Calculated properties

| Crystal | Symmetry | System | Functional | Remark | Result |
|---|---|---|---|---|---|
| Co5Te6 | - | (10-11)-oriented film, approx. thickness 11 Å, S instead of the outermost Te | DFT-HSE06 | - | calculated band gap 0.00 eV |
| VZnGa2 | - | (100) film, about 9 Å thick | vdW-DF-C09 | - | density of states within about 0.2 eV of the Fermi level 0.727 states/eV per atom; spin polarisation near the Fermi level -1.11 %; largest spin moment on one atom 1.759 μB |
| Zn4Pt5Sc(110) surface | #123 | 4.1 Å thick layer | DFT-r2SCAN | - | mean distance to the nearest neighbour 2.667 Å; distance between the film's outermost nuclei 2.442 Å; shortest distance between two atoms 2.631 Å |
| PdCa6Sb2 | #189 | Sn incorporated on the Sb sublattice, 16.7% Sn-doped | DFT-PBEsol | - | density of states within about 0.4 eV of the Fermi level 0.629 states/eV per atom |
| InBi2O4F | #12 | neutral O vacancy defect (4-fold site), simulation box of 24 atoms | DFT-HSE06 | - | mean outward shift of the defect site's first shell of neighbours 0.012 Å; largest shift of a host atom 0.255 Å |
| AuBi | P63/mmc | (10-10) surface, 7.9 Å film | DFT-HSE06 | doubtful | density of states within about 0.2 eV of the Fermi level 0.240 states/eV per atom |
| La2PdZnAs2O2 | P-4m2 | neutral O vacancy (site 2 of 2), 32-atom cell | PBEsol+DMFT | - | largest lasting moment of a d shell in the paramagnet 0.045 μB; largest instantaneous moment of a d shell 0.754 μB |
| In2Ga5P2As5 | P1 | - | DFT-HSE06 | - | calculated widest gap near the Fermi level 1.302 eV; calculated gap between filled and empty levels 1.302 eV |
| Au4NiCoMg6 | #139 | - | DFT-PBEsol | doubtful: it relaxed to a cell whose proportions differ from the given one's by over 8% | formation energy -0.37 eV per atom |
| Ag2PdCoF6 | P-1 | (110) surface, 6.4 Å film | HSEsol | - | largest spin moment on one atom 3.215 μB |
| hexagonal gallium(III) sulfide | - | C incorporated on the S sublattice (site 3 of 3), 1 out of 18 | DFT-r2SCAN | doubtful | largest spin moment on one atom 1.121 μB |
| Zn7AuY2 | #21 | Al incorporated on the Zn sublattice (site 2 of 5), 1 out of 21 | DFT-HSE06 | - | density of states within about 0.4 eV of the Fermi level 0.428 states/eV per atom |
| silver aluminium selenide (AgAlSe2) | #166 | - | DFT-r2SCAN | - | lattice constant a 3.734 Å; lattice constant c 22.98 Å |
| Pd3NiGe4 | #9 | - | DFT-PBEsol | - | volume 15.2 Å³ per atom |
| RhIrMnHf(110) surface | #216 | 8.9 Å thick layer | PBEsol+DMFT | - | largest lasting moment of a d shell in the paramagnet 4.038 μB; largest instantaneous moment of a d shell 4.126 μB |
| Ga4PdLa | #63 | - | PET-OMat-S (machine-learned potential) | - | bulk modulus 71 GPa |
| Ag2Ni6Rh7Al | #121 | - | DFT-r2SCAN | doubtful: it includes the strain energy of another functional's geometry | formation energy 0.02 eV per atom |
| Mg5Sr | #123 | - | r²SCAN+SOC | - | density of states within about 0.4 eV of the Fermi level 0.466 states/eV per atom |
| Ba2TaO4 | I4/mmm | neutral O vacancy (next to 1 Ta), 35-atom cell | DFT-HSE06 | - | density of states within about 0.4 eV of the Fermi level 0.284 states/eV per atom |
| InCu3Au2(10-10) surface | #189 | 8.5 Å thick layer | DFT-r2SCAN | - | work function 4.94 eV |
| Au2MgF8 | #12 | S incorporated on the F sublattice (site 1 of 3), 1 out of 24 | r²SCAN+D3(BJ) | - | substitution energy 3.65 eV |
| Ni2CoV2Si4 | #156 | - | DFT-HSE06 | - | net magnetic moment 0.27 μB per atom |
| AlCu2Ti3 | #123 | neutral Ti on the Al site, 24-atom cell, μ_i = μ_i(pure element) | AM05 | doubtful: it includes the strain energy of another functional's geometry | formation energy 0.89 eV |
| CmPt2 | #227 | neutral Pt incorporated on the Cm sublattice, simulation box of 24 atoms | DFT-r2SCAN | - | density of states within about 0.4 eV of the Fermi level 0.535 states/eV per atom; spin polarisation near the Fermi level 2.68 %; net spin moment of the cell 49.24 μB; largest spin moment on one atom 6.580 μB |
| CuIr2Ta | #139 | - | DFT-r2SCAN | - | lattice constant a 4.011 Å; lattice constant c 7.185 Å; density 18.07 g/cm³; mean distance to the nearest neighbour 2.692 Å; shortest distance between two atoms 2.692 Å |
| AlPdMgBa(11-20) surface | #160 | 6.7 Å thick layer | DFT-HSE06 | doubtful: it includes the strain energy of another functional's geometry | surface energy 0.74 J/m² |
| In2GaAl2As5 | C2 | (100) surface, 13.9 Å film | DFT-HSE06 | - | electron affinity 3.35 eV |
| WNbTiN3 | #174 | - | r²SCAN+SOC | - | density of states within about 0.4 eV of the Fermi level 0.069 states/eV per atom |
| osmium tetrachloride (OsCl4) | #65 | - | rVV10 | - | largest spin moment on one atom 1.135 μB |
| Ba2CaLa3Ge3Sn3 | C2 | - | DFT-HSE06 | - | calculated band gap 0.00 eV |
| InAu2Sr | #194 | - | MACE-MPA-0 (machine-learned potential) | - | volume 25.4 Å³ per atom |
| Pd4Au3 | Immm | (010) surface, 7.9 Å film | DFT-HSE06 | - | calculated band gap 0.00 eV |